DFT results

r2SCAN+U predicts that Na$_{2}$MgMnO$_{4}$ [No. 10] has a density of 3.89 g/cm³ and a signed distance to the hull of all other phases (positive above) of 0 meV/atom.
PBE predicts that Ce$_{2}$Pd$_{6}$Zn$_{11}$ [No. 166] has a density of 8.61 g/cm³, a signed distance to the hull of all other phases (positive above) of 31 meV/atom, a cohesive energy per atom of 2.74 eV per atom and a density of states at the Fermi energy of 0.91 per eV per atom.